We ran PBEsol on a (11-20)-oriented surface of AlCu intermetallic (R-3m) (9.6 Å film) and found that its work function φ is 4.36 eV.

We ran RPBE on a (101)-oriented surface of NiO (nickel(II) oxide) (P42/mmc) (12.1 Å film) and found that its work function φ is 4.83 eV. In experiments on NiO (Fm-3m), the work function is 6.3 eV (photoemission spectroscopy).

When a (0001)-oriented surface of tantalum silicide TaSi (P63/mmc) (19.7 Å film) is calculated with LDA, the work function φ is 4.84 eV.

When a (100)-oriented surface of Sb2Te3 (antimony(III) telluride) (Immm) (8.6 Å film) is calculated with r²SCAN (remark: doubtful: the cells may differ in a second way, such as a distortion that only some of them made, so their differences needn't come from the stated change), the work function φ is 4.50 eV. In experiments on Sb2Te3 (R-3m), the work function is 4.45 eV.

We ran PBEsol on a (001)-oriented surface of titanium tungsten germanide Ti2WGe6 (C222) (20.1 Å film) and found that its work function φ is 3.99 eV.

We ran PBE on a (001) film of CoPtNi intermetallic (about 13 Å thick ({0001} on the underlying hexagonal axes), with Al for the outermost Pt) and found that its work function φ is 4.72 eV.

When the (001) surface of C49 HfSi2 (Cmcm) (7.3 Å film) is calculated with PBEsol, the work function φ is 4.35 eV. When HfSi2 (Cmcm) is measured, the work function is 4.51 eV (298 K).

When a (110)-oriented surface of GaSb (gallium antimonide) (P4/mmm) (11.6 Å film) is calculated with PBE, the work function φ is 4.35 eV. As measured, GaSb (F-43m) has a work function of 4.76 eV (single crystal, (110) face, p-type).